First-principles data

When a Ga atom (bonded to 4 O at 1.82 to 1.91 Å) (the higher in coupling of 2 such) in amorphous In-Ga-Zn oxide (In:Ga:Zn = 2:3:1) (defect-free, quenched sample 7) is calculated with LAK on r²SCAN geometries (remark: such values missed their lab check; a learned potential made the glass; the sign means little, as η is near 1), the NQCC C_Q for Ga-71 is 24.7 MHz. We ran LAK on r²SCAN geometries on a Ga atom (bonded to 4 O; 3.38 Å from the defect) at interstitial H (charge -1; as a hydroxyl; nearest metals Zn at 2.4 Å, Zn at 2.5 Å, Ga at 2.9 Å, Ga at 3.2 Å and In at 3.3 Å) in non-crystalline In–Ga–Zn oxide with [In]:[Ga]:[Zn] = 3:1:2 (remark: such values missed their lab check; a learned potential made the glass; it may ionize in a larger cell; metals trap two of the electrons, and in HSE06 such forms are almost never as stable as charge +1; includes a lasting rearrangement of the glass) and found that its NQCC C_Q for Ga-71 is 14.3 MHz. We ran LAK on r²SCAN geometries on a Ga atom (bonded to 4 O; 3.68 Å from the defect) at an O vacancy (charge 0; the missing O was bonded to 1 In and 2 Ga; nearest metals Ga at 1.6 Å, In at 1.7 Å, Ga at 1.9 Å, Ga at 3.0 Å and Ga at 3.4 Å) in indium gallium oxide (amorphous, 1 In per 2 Ga) (remark: such values missed their lab check; a learned potential made the glass) and found that its NQCC C_Q for Ga-71 is 21.0 MHz. We ran LAK on r²SCAN geometries on a Ga atom (bonded to 5 O; 3.51 Å from the defect) at interstitial H (charge -1; as a hydroxyl; nearest metals Zn at 2.5 Å, Ga at 2.5 Å, Ga at 2.6 Å, Ga at 2.6 Å and Ga at 2.8 Å) in gallium zinc oxide (amorphous, 5 Ga per 1 Zn) (remark: such values missed their lab check; a learned potential made the glass; metals trap two of the electrons) and found that its NQCC C_Q for Ga-71 is 17.7 MHz. When a Ga atom (bonded to 4 O; 2.92 Å from the defect) at an O vacancy holding one H (charge -1; as H on metal; the missing O was bonded to 3 Ga; nearest metals Ga at 1.8 Å, Ga at 1.8 Å, Ga at 2.0 Å, Ga at 3.3 Å and Ga at 3.6 Å) in amorphous In-Ga oxide (In:Ga = 1:5) is calculated with r²SCAN (remark: such values missed their lab check; a learned potential made the glass; metals trap two of the electrons, and in HSE06 such forms are almost never as stable as charge +1), the NQCC C_Q for Ga-71 is -25.6 MHz and the quadrupolar asymmetry is 0.73. We ran LAK on r²SCAN geometries on a Ga atom (bonded to 4 O; 3.23 Å from the defect) at interstitial H (charge -1; as H on metal; nearest metals In at 1.8 Å, In at 3.0 Å, Ga at 3.1 Å, Ga at 3.2 Å and Ga at 3.2 Å) in non-crystalline In–Ga–Zn oxide with [In]:[Ga]:[Zn] = 1:4:1 (remark: such values missed their lab check; a learned potential made the glass; usually not the lowest form at this charge; includes a lasting rearrangement of the glass) and found that its NQCC C_Q for Ga-71 is 23.4 MHz. We ran r²SCAN on a Ga atom (with a share of the trapped electrons; neighbours O at 1.89, 1.94 and 1.99 Å; nearest metal Ga at 2.44 Å; 3.18 Å from the defect) at interstitial H (charge -1; as a hydroxyl; nearest metals Ga at 2.4 Å, Zn at 2.5 Å, Zn at 2.7 Å, Ga at 3.2 Å and Ga at 3.2 Å) in amorphous Ga-Zn oxide (Ga:Zn = 2:1) (remark: such values missed their lab check; a learned potential made the glass; metals trap two of the electrons) and found that its NQCC C_Q for Ga-71 is -26.5 MHz and its quadrupolar asymmetry is 0.85. We ran LAK on r²SCAN geometries on a Ga atom (bonded to 4 O; to 5 O without the defect; 3.20 Å from the defect) at an O vacancy holding one H (charge -1; as H on metal; the missing O was bonded to 1 In, 1 Ga and 2 Zn; nearest metals Zn at 1.3 Å, Ga at 1.9 Å, Zn at 1.9 Å, In at 2.6 Å and Ga at 3.2 Å) in melt-quenched amorphous InGaZnO4 (quench rate 3 K/ps) (remark: such values missed their lab check; a learned potential made the glass; it may ionize in a larger cell; metals trap two of the electrons, and in HSE06 such forms are almost never as stable as charge +1) and found that its NQCC C_Q for Ga-71 is -17.5 MHz. When a Ga atom (bonded to 5 O; 3.58 Å from the defect) at an O vacancy (charge +2; the missing O was bonded to 3 Ga; nearest metals Ga at 1.9 Å, Ga at 1.9 Å, Ga at 2.0 Å, Ga at 3.1 Å and Ga at 3.2 Å) in non-crystalline Ga2O3 is calculated with HSE06 on r²SCAN geometries (remark: such values missed their lab check; a learned potential made the glass), the NQCC C_Q for Ga-71 is -17.6 MHz. When a Ga atom (bonded to 5 O; 3.40 Å from the defect) at interstitial H (charge -1; as H on metal; nearest metals Zn at 1.7 Å, Ga at 2.0 Å, Zn at 2.0 Å, Ga at 3.1 Å and Zn at 3.2 Å) in non-crystalline In–Ga–Zn oxide with [In]:[Ga]:[Zn] = 2:1:2 is calculated with HSE06 on r²SCAN geometries (remark: such values missed their lab check; a learned potential made the glass; usually not the lowest form at this charge), the NQCC C_Q for Ga-71 is -19.5 MHz. We ran HSE06 on r²SCAN geometries on a Ga atom (bonded to 4 O; 3.57 Å from the defect) at an O vacancy with one H 2.5 Å away (charge -1; as H on metal; the missing O was bonded to 2 In, 1 Ga and 1 Zn; the metals nearest to the vacant site are In at 1.8 Å, In at 1.9 Å, Ga at 2.3 Å, Zn at 2.5 Å and Zn at 3.7 Å) in non-crystalline In–Ga–Zn oxide with [In]:[Ga]:[Zn] = 1:3:2 (remark: such values missed their lab check; a learned potential made the glass; metals trap two of the electrons, and in HSE06 such forms are almost never as stable as charge +1) and found that its NQCC C_Q for Ga-71 is -10.2 MHz. We ran LAK on r²SCAN geometries on a Ga atom (bonded to 4 O; 3.39 Å from the defect) at an O vacancy holding one H (charge -1; as H on metal; the missing O was bonded to 1 Ga and 3 Zn; nearest metals Zn at 1.9 Å, Zn at 2.0 Å, Ga at 2.1 Å, Zn at 2.7 Å and Ga at 2.8 Å) in amorphous In-Ga-Zn oxide (In:Ga:Zn = 1:3:6) (remark: such values missed their lab check; a learned potential made the glass; metals trap two of the electrons, and in HSE06 such forms are almost never as stable as charge +1) and found that its NQCC C_Q for Ga-71 is 5.7 MHz. We ran LAK on r²SCAN geometries on a Ga atom (neighbours O at 1.82, 1.82 and 1.86 Å; H at 1.58 Å; nearest metal In at 2.90 Å; 1.58 Å from the defect) at an O vacancy holding two H (charge 0; as two H on metals; the missing O was bonded to 2 In and 1 Ga; nearest metals Ga at 2.0 Å, In at 2.0 Å, In at 2.2 Å, Ga at 3.2 Å and Ga at 3.4 Å) in non-crystalline In–Ga–Zn oxide with [In]:[Ga]:[Zn] = 3:2:1 (remark: such values missed their lab check; a learned potential made the glass) and found that its NQCC C_Q for Ga-71 is -4.7 MHz and its quadrupolar asymmetry is 0.64. When a Ga atom (bonded to 4 O at 1.82 to 1.87 Å) in amorphous In-Ga-Zn oxide (In:Ga:Zn = 5:1:6) (defect-free, quenched sample 7) is calculated with r²SCAN with semicore states (remark: such values missed their lab check; a learned potential made the glass), the NQCC C_Q for Ga-71 is -6.8 MHz. When a Ga atom (bonded to 5 O at 1.90 to 2.10 Å) in indium gallium oxide (amorphous, 3 In per 1 Ga) (non-defective cell, melt-quench realization 8) is calculated with r²SCAN with semicore states (remark: such values missed their lab check; a learned potential made the glass), the NQCC C_Q for Ga-71 is 18.9 MHz. We ran HSE06 on r²SCAN geometries on a Ga atom (bonded to 4 O; 3.65 Å from the defect) at an O vacancy holding one H (charge -1; as H on metal; the missing O was bonded to 2 In and 2 Zn; nearest metals Zn at 1.7 Å, Zn at 2.0 Å, In at 2.3 Å, In at 2.4 Å and Ga at 3.5 Å) in non-crystalline In–Ga–Zn oxide with [In]:[Ga]:[Zn] = 5:1:3 (remark: such values missed their lab check; a learned potential made the glass; it may ionize in a larger cell; metals trap two of the electrons, and in HSE06 such forms are almost never as stable as charge +1) and found that its NQCC C_Q for Ga-71 is -7.1 MHz.